First-principles data

r2SCAN+rVV10 run on otherwise H-terminated Si(001)-2×1, band of the antisymmetric Si-H stretch of SiH2 bonded to Cl and Sn (one mode per cell) at the reacting site after the step SiH2Cl2(g) → SiH2Cl* + Cl* (at the two atoms of one dimer (bare Si and bare Sn)), A_cell = 2.4 nm² (remark: not checked against measurements; this method's intensities are noisy on Si and Ge, and weak ones by twofold or more; the product may have lower forms) finished: IR intensity per cell with the field normal to the surface = 9.8 km/mol
PBEsol run on Ge(100)-(2×1), with one H on each dimer atom, band of the antisymmetric Mo-O stretch of O bonded to Mo (one mode per cell) at the reacting site after the step Ge-H* + MoO2Cl2 → Ge-MoO2Cl* + HCl, 1.3 nm² cell (remark: not checked against measurements; the product may have lower forms) finished: IR intensity per cell with the field normal to the surface = 6.5 km/mol